{"formula": "wurtzite gallium nitride", "sg": "P63mc, hexagonal", "case": "Ga(i)–P(N) center, energetically preferred configuration in each charge state", "xc": "DD-r2SCAN", "remark": "not checked against measurements", "lowest principal value of the elastic dipole (positive if it expands the crystal) (charge +1, Fermi level at the valence band top) [eV]": 29.4, "middle principal value of the elastic dipole (positive if it expands the crystal) (charge +1, Fermi level at the valence band top) [eV]": 40.0, "highest principal value of the elastic dipole (positive if it expands the crystal) (charge +1, Fermi level at the valence band top) [eV]": 56.2}
{"formula": "bare hexagonal La2O3(0001)", "case": "surface O atom (bonded to 4 La; 0.7 Å below the adsorbate-free surface's top heavy atom) beside intact adsorbed aniline, coverage 0.83 per nm²", "xc": "HSE06 ΔSCF on r2SCAN+rVV10 geometries", "remark": "its lab check passed, but had no case like this; the substrate's O line converged slowly; a little less sure, as it converged slowly", "core-level O 1s binding-energy shift (relative to the substrate's own line) [eV]": -0.16}
{"formula": "monoclinic zirconia", "case": "Sn(Zr) defect, total magnetization (μB): 1 for q = -1, 0 for q = -2", "xc": "r2SCAN", "remark": "one charge is never the lowest (negative U); such barriers missed their lab check, and real ones can be far lower", "classical capture barrier from the configuration-coordinate curves (electron capture at charge -1) [eV]": 0.02, "Marcus capture barrier (electron capture at charge -1) [eV]": 0.02}
{"formula": "dimerized Si(100) (2×1) with a monolayer of H, one on each dimer atom", "case": "Cu atom (in C5HCuF6O2; bonded to 2 O, and to 3 Si of the surface) of the adsorbed product of the step Si-H* + Cu(hfac)2 → Si-Cu(hfac)* + Hhfac, adsorbed at an areal density of 0.85/nm²", "xc": "r2SCAN ΔSCF on r2SCAN+rVV10 geometries", "remark": "not checked against measurements; the product may have lower forms; less sure for a transition metal in a compound", "core-level Cu 2p3/2 binding-energy shift (relative to Cu bonded to 2 O and 2 C in gaseous Cu(hfac)(vtms)) [eV]": -2.10, "initial-state part of the Cu 2p3/2 shift (relative to Cu bonded to 2 O and 2 C in gaseous Cu(hfac)(vtms)) [eV]": 0.06, "final-state (screening) part of the Cu 2p3/2 shift (relative to Cu bonded to 2 O and 2 C in gaseous Cu(hfac)(vtms)) [eV]": -2.16}
{"formula": "stepped Al(100) surface with a single Mg adatom at a close-packed step", "xc": "r2SCAN+rVV10", "remark": "this method missed its lab check on barriers", "hopping barrier on the upper terrace [eV]": 0.446, "hopping barrier along the step's foot [eV]": 0.220, "barrier for descending the step by a hop, from its upper edge [eV]": 0.611, "Ehrlich-Schwoebel barrier by a hop (descent saddle less terrace saddle) [eV]": 0.150, "barrier for descending the step by exchange, from its upper edge [eV]": 0.538, "Ehrlich-Schwoebel barrier by exchange (descent saddle less terrace saddle) [eV]": 0.077}
{"formula": "orthorhombic (Pca2_1) ZrO2(111) ferroelectric capacitor with Ru(0001) electrodes at zero bias", "case": "6 cation planes thick, hcp Ru strained to fit the film, abrupt single-domain model, polarization counted from cubic fluorite, polarized from bottom to top, with one O vacancy just under cation plane 2 from the bottom (by its place in the cubic fluorite), on a site that is fourfold in the bulk, one per 46 Å², neutral cell", "xc": "RPBE on r2SCAN+rVV10 geometries", "remark": "not checked against measurements; includes a local reversal of the film's polarization; the defect may be spread over several sites", "vacancy formation energy (relative to O2 at 0 K, uncorrected) [eV]": 4.56}
{"formula": "clean (110) GaP", "case": "reaction Te(C2H5)2(g) → TeC2H5* + C2H5* (dissociative adsorption; TeC2H5 goes to the Ga atom and C2H5 to the P atom) at two bonded surface atoms (bare Ga and bare P), lateral cell size 1.25 nm²", "xc": "transition-state theory on r2SCAN+rVV10", "remark": "this method missed its lab check on barriers", "log10 of the rate constant of crossing the barrier in s⁻¹ (from the adsorbed state, 400 °C)": -0.2, "log10 of the rate constant of crossing the barrier in s⁻¹ (from the adsorbed state, 550 °C)": 2.4, "log10 of the rate constant of crossing the barrier in s⁻¹ (from the adsorbed state, 700 °C)": 4.1}
{"formula": "zircon-type hafnium silicate", "case": "Si(Hf) defect, total magnetization (μB): 0 for q = 0, 1 for q = -1", "xc": "r2SCAN", "remark": "such values missed their lab check", "relaxation energy (charge 0, from the geometry of charge -1) [eV]": 2.11, "Huang Rhys factor (charge 0, from the geometry of charge -1)": 55, "effective phonon energy (charge 0, along the 0/-1 configuration coordinate) [meV]": 35, "effective phonon energy (charge -1, along the 0/-1 configuration coordinate) [meV]": 23, "emission width at 0 K (hole capture at charge -1) [eV]": 0.49}
{"formula": "amorphous SiO2 with 4.1 OH per nm²", "case": "reaction O-H* + Zr(NMe2)4 → O-Zr(NMe2)3* + HNMe2 (first ligand exchange), 1.45 nm² cell", "xc": "r2SCAN+rVV10", "remark": "one patch of a glass that a learned potential made; other bonds change too; the saddle covers only a later part of the step; so low a frequency is only rough", "lower bound on the transition state's imaginary frequency [cm-1]": 66}
{"formula": "reaction CH3NC(CH2)NCH2* → CH3NC(CH2)N* + CH2* on Al/Cu-terminated η2-CuAl(001) (axes b < c < a)", "xc": "harmonic transition-state theory on r2SCAN+rVV10//rev-vdW-DF2", "remark": "the same calculation in rev-vdW-DF2 missed its lab check on barriers", "log10 of the forward rate constant in s⁻¹ (200 °C)": -2.1, "log10 of the forward rate constant in s⁻¹ (300 °C)": 0.6, "log10 of the forward rate constant in s⁻¹ (400 °C)": 2.6, "log10 of the backward rate constant in s⁻¹ (300 °C, per site at unit coverages)": -6.7}
{"formula": "amorphous In-Ga-Zn-O (In:Ga:Zn = 1:1:4)", "case": "O atom (bonded to 2 In and 2 Zn; 3.08 Å from the defect) at an O vacancy holding two H (charge +2; as one H on metal and a hydroxyl; the missing O was bonded to 1 In, 1 Ga and 2 Zn; nearest metals Ga at 1.9 Å, Zn at 2.0 Å, In at 2.6 Å, Ga at 3.3 Å and Zn at 3.5 Å)", "xc": "HSE06 on r2SCAN geometries", "remark": "such values missed their lab check; a learned potential made the glass; the structure isn't a minimum in HSE06; the sign means little, as η is near 1", "quadrupole coupling C_Q of ¹⁷O [MHz]": 2.48}
{"formula": "C on O's site with added F near the interface of amorphous HfO2 on amorphous InGaZnO4", "case": "0.9 Å into the amorphous InGaZnO4 from interface 1", "xc": "HISS", "remark": "one site in one model; includes a wider rearrangement of the stack; its depth differs with its charge; an unsure charge correction; not checked against measurements", "binding energy (positive if bound) relative to a free F atom (Fermi level at the VBM of amorphous InGaZnO4) [eV]": 3.14, "binding energy (positive if bound) relative to a free F atom (Fermi level at mid-gap of amorphous InGaZnO4) [eV]": 4.92}
{"formula": "4H-SiC(000-1) with every top-layer C atom bearing a single H", "case": "etch step (*Si)3CH + O(g) → (*Si)3C• + OH(g) (O• taking H), A = 0.98 nm² per surface cell", "xc": "RPBE//r2SCAN+rVV10", "remark": "r2SCAN+rVV10 missed its lab check on barriers; its electronic state is in doubt; on the hexagonally stacked one of this polytype's two terraces; semilocal DFT tends to lower or remove radicals' barriers", "reverse barrier (from the adsorbed products) [eV]": 0.33, "overall barrier (largest rise from any state to a later one, desorption included) [eV]": 0.32}
{"formula": "amorphous gallium zinc oxide with an atomic Ga:Zn ratio of 5:1", "case": "O atom (bonded to 2 Ga and 2 Zn; 2.80 Å from the defect) at interstitial H (charge -1; as H on metal; nearest metals Ga at 1.6 Å, Zn at 2.2 Å, Zn at 2.8 Å, Ga at 2.9 Å and Ga at 3.0 Å)", "xc": "r2SCAN", "remark": "such values missed their lab check; a learned potential made the glass; usually not the lowest form at this charge; the sign means little, as η is near 1", "quadrupole coupling C_Q of ¹⁷O [MHz]": 3.11, "field-gradient asymmetry η": 0.96}
{"formula": "2H-aluminum nitride", "case": "Zr(Al)–Sc(Al) center, charge +1, atom: Zr with 4 N at 2.03 to 2.06 Å, part of the defect", "xc": "HSE06 ΔSCF on r2SCAN geometries", "remark": "such values missed their lab check, which had only other elements", "core-level Zr 3d binding-energy shift (relative to Zr on Al's site at charge +1) [eV]": -0.08}
{"formula": "a free-standing (111) film of 10 cation layers cut from polar orthorhombic (Pca21) HfO2", "case": "polar axis c, with 1 × (F⁻ added on the positive face and O replaced by F on the negative face) per 45 Å² cell", "xc": "one-shot HSE06 on r2SCAN+rVV10 orbitals and geometries", "remark": "not checked against measurements", "surface energy (mean of both faces, relative to the crystal and free HF and H2O at 0 K) [J/m2]": 0.79, "energy relative to the bulk monoclinic (P21/c) phase and free HF and H2O at 0 K [meV per cation]": 182.1, "energy of the crystal that it was cut from relative to the bulk monoclinic (P21/c) phase [meV per cation]": 71.9, "energy change from the bare film (per pair of charges put on the faces, taking up HF and giving off H2O, negative if favorable) [eV]": -4.092, "change in ionisation energy from the bare film (from the bulk band edge, mean of both faces) [eV]": 0.20}
{"formula": "the reaction Al(Me-amd)(CH3)2* → Al(Me-amd)(CH3)* + CH3* on Al-terminated Ni2Al3(10-11)", "case": "Me-amd: N,N'-dimethylacetamidinate", "xc": "rev-vdW-DF2", "remark": "this method puts whole depositions too far uphill", "reaction energy (each species adsorbed separately) [eV]": -0.70}
{"formula": "amorphous indium gallium oxide with an atomic In:Ga ratio of 1:5", "case": "O atom (bonded to 1 In and 2 Ga; 3.81 Å from the defect) at an O vacancy holding one H (charge +1; as H on metal; the missing O was bonded to 3 Ga; nearest metals Ga at 1.8 Å, Ga at 1.9 Å, Ga at 2.2 Å, Ga at 3.6 Å and Ga at 3.8 Å)", "xc": "r2SCAN", "remark": "not checked against measurements; a learned potential made the glass; without the cell's charged background, about 0.2 eV higher per unit of positive charge; with the core hole its sign may differ", "initial-state O 1s binding-energy shift (relative to its element's mean in the defect-free film) [eV]": -0.47, "initial-state O 1s binding-energy shift (relative to the same atom without the defect) [eV]": -0.10}
{"formula": "shorted capacitor of polar (Pca21) Hf0.5Zr0.5O2 (001) on Ti-ended TiN(111) and under Au(111)", "case": "8 cation planes thick, ordered alloy, rock-salt TiN and fcc Au strained to fit the film, abrupt single-domain model, polarization counted from cubic fluorite, polarized away from the top interface", "xc": "r2SCAN+rVV10", "remark": "the same calculation in HSE06 missed its lab check; the film became distorted at an interface", "electron barrier (interface that the polarization points away from) [eV]": 2.34, "electron barrier (interface that the polarization points toward) [eV]": 0.40, "hole barrier (interface that the polarization points away from) [eV]": 2.29, "hole barrier (interface that the polarization points toward) [eV]": 4.22}
{"formula": "isolated slab of 8 cation layers cleaved from bulk rutile GeO2 (P42/mnm) along the (110) plane", "case": "before adsorption", "xc": "r2SCAN+rVV10", "remark": "the same calculation in HSE06 missed its lab check; the k-mesh can miss a band edge", "ionisation energy (from the bulk band edge, mean of both faces) [eV]": 8.48}
{"formula": "reaction Ir(C2H4)2Cp(g) + 16/5 N2H4(g) → Ir(s) + 32/5 HCN(g) + 9/2 H2(g) + 13/5 CH4(g)", "xc": "ωB97M-V with measured sublimation enthalpies", "remark": "this method missed its lab check", "reaction enthalpy at 298 K [eV]": 1.96}
{"formula": "metathesis reaction Mo(CH3)2F4 + Al(CH3)3 → Mo(CH3)3F3 + Al(CH3)2F in the gas phase", "xc": "PW6B95-D3(BJ)//ωB97X-D3(BJ)", "remark": "not checked against measurements", "reaction enthalpy at 298 K [kJ/mol]": -69.6}
{"formula": "Ga3AlP4", "sg": "P-43m", "case": "Cr on Al's site, an ordered alloy", "xc": "HSE06", "remark": "less sure for a partly filled d or f shell; this method missed its lab check", "transition level above valence band (+1/0) [eV]": 0.33, "transition level below conduction band (+1/0) [eV]": 1.96, "transition level above valence band (0/-1) [eV]": 1.13, "transition level below conduction band (0/-1) [eV]": 1.15}
{"formula": "HfAl2O5 in non-crystalline form", "case": "reaction Hf-O + NH3 → Hf-NH2 + H-O of one molecule with one Hf-O bond, one representative 2 Å bond, the attacked hafnium having 7 O neighbours and the leaving O having 1 Al and 2 Hf neighbours at 103° and 121° from the bond, in the reacted configuration", "xc": "r2SCAN+rVV10", "remark": "a learned potential made the glass; other bonds change too; the attacked bond doesn't fully break", "distance from the attacked Hf to the leaving O [Å]": 2.15, "distance from the attacked Hf to the molecule's N [Å]": 2.15, "distance from the molecule's N to the transferred H [Å]": 2.84, "distance from the leaving O to the transferred H [Å]": 1.01}